tetragonal Rb$_{2}$N$_{3}$I (P4/mbm, #127), point defect Te$_{I}$, site fraction 1/8 by TPSSh (remark: doubtful: differences from other cells or methods may come from unequal k-meshes, smearings or other settings) => highest spin magnetic moment among all atomic sites 0.529 μB
tetragonal Fe$_{4}$Co$_{3}$ (I4/mmm, #139) by DFT (PBEsol) => magnetization M 2.25 μ_B/atom
monoclinic La$_{3}$Pd$_{4}$Zn$_{4}$ (C2/m, #12), point defect Pt$_{Pd}$ (next to 3 La and 6 Zn), site fraction 1/12 by DFT (PBEsol) => ΔE$_{sub}$ -0.42 eV
rock-salt PbSe (Fm-3m), Gd substituting for Pb, 1 in 16 by PET-OMat-S (machine-learned potential) => ΔE$_{sub}$ -3.03 eV